According to GGA-PBE, CrCoSi6P6 in P21, monoclinic has an atomic volume of 16.4 A^3/atom.
According to PBE+D2, ordered AlP0.75As0.25 in Amm2, orthorhombic has a harmonic mean of the directional hole effective masses of 0.303 m0.
According to GGA-PBEsol, kalsilite (KAlSiO4) in P63, hexagonal (biaxially strained by +2% in the (0001) plane) (remark: doubtful) has a static relative permittivity of 8.5.
According to PBE+U, GdWFe11 in Imm2 has a unit-cell edge length a of 4.689 Å, a b lattice parameter of 8.465 Å and a c-axis length of 8.557 Å.
According to r²SCAN, W5Mo2 in Fmmm has a longest W bond length in the first coordination shell of 2.744 Å.
At the GGA-PBE level, Ag2CuSn in Pm, monoclinic (under uniaxial strain of +0.8% in the [010] direction) shows a longest Ag bond length in the first coordination shell of 3.260 Å and an average Poisson strain of -0.329 %.
At the LDA level, Zr2InS3 in P-3m1, trigonal shows a density of electronic states g(E) within roughly 0.2 eV on either side of the Fermi level of 0.458 states/eV per atom.
At the PET-MAD-S 1.6 (machine-learned potential) level, Li5TaO5 in C2/m, monoclinic (under uniaxial strain of +0.8% in the [100] direction) shows an E(ε) − E(0) of 0.300 meV per atom and a σ (uniaxial, tension positive) of 1.238 GPa.
According to rev-vdW-DF2, TiSnP2I2 in Pm, monoclinic (lattice parameters set to HfSnP2I2 values) has a density of electronic states g(E) within roughly 0.2 eV on either side of the Fermi level of 0.452 states/eV per atom.
According to GGA-PBEsol, ordered CeTe0.5S0.5 in P4/mmm, tetragonal has an atomic volume of 26.5 A^3/atom.
At the GGA-PBEsol level, ordered Ta0.5Nb0.5C in R-3m, rhombohedral (under uniaxial strain of -1.5% in the [1-100] direction) shows a calculated energy gap of 0.00 eV.
At the AM05 level, 2H-CuAlO2 shows a relative total energy (P3m1 phase taken as zero) of -470.1 meV per atom.
At the GGA-PBEsol level, ordered In0.5Al0.5Sb in R3m, rhombohedral shows a relative total energy (Cm phase taken as zero) of -1.61 meV per atom.
At the LDA level, BaSr2Nb3O9 in P-3m1, trigonal (remark: doubtful: it includes the strain energy of another functional's geometry) shows an E_f of -3.23 eV atom⁻¹.
According to GGA-PBE, a 2D sheet of ordered GaSbSe0.5STe1.5 (remark: doubtful) has a D(EF) of 0.414 states/eV per atom.
At the GGA-PBE level, Mn3GeC2 in P63/mmc shows a largest local spin magnetic moment μ_spin of 2.140 μ_B.
At the GGA-PBEsol level, Mg2Pb3S4Se in Imm2 shows a calculated energy gap of 0.69 eV.
According to RPBE+D3, AgKBr2 in P4/mmm, tetragonal (remark: doubtful: it includes the strain energy of another functional's geometry) has an E_f of -1.18 eV atom⁻¹.
According to GGA-PBE, NiSn3Sb in P42/mnm has a unit-cell edge length a of 10.98 Å and a c-axis length of 3.924 Å.
At the MACE-MPA-0 (machine-learned potential) level, a 2D sheet of BiTeI (isotropic in-plane strain of +1%) (remark: without LO-TO splitting) shows a highest Γ-point phonon frequency of 150 cm⁻¹.
According to GGA-PBEsol, MnPdCoNi5 in Pmm2, orthorhombic has an atomic volume of 11.2 A^3/atom.
At the PET-OMAD-S (machine-learned potential) level, Sc5InN6 in C2/m (remark: without LO-TO splitting) shows a highest Γ-point phonon frequency of 639 cm⁻¹.
According to r²SCAN, TiSiO4 in Cmmm has a calculated energy gap of 1.49 eV.
At the PET-OMat-S (machine-learned potential) level, ReMnAl2Pb2 in P-4m2, tetragonal shows an E_f of 0.21 eV atom⁻¹.
At the SCAN level, CuAu-ordered Ga0.5Al0.5As shows an atomic volume of 22.8 A^3/atom.
According to GGA-PBE, NiTaP2 in Pnma, orthorhombic has an E_f of -0.71 eV atom⁻¹.
At the GW (G0W0 from PBE) level, GaAl2PAs2 in P3m1, trigonal (under uniaxial strain of -0.75% in the [0001] direction) shows a calculated energy gap of 1.81 eV.
At the r²SCAN level, WZ GaAs shows a lowest ω_opt(Γ) (< 0 if imaginary) of 60.31 cm⁻¹.
At the GGA-PBE level, TiCd in Pm-3m, cubic shows a calculated energy gap of 0.00 eV.
At the GGA-PBEsol level, beta-Sn (biaxially strained by -2% in the (001) plane) shows a lowest ω_opt(Γ) (< 0 if imaginary) of 47.85 cm⁻¹.
According to GGA-PBE, ordered Ge0.75Si0.25 in P-4m2, tetragonal has a calculated direct band gap of 0.421 eV.
According to GFN1-xTB (tight binding), AgCuHgI4 in P222 has a calculated direct band gap of 2.944 eV.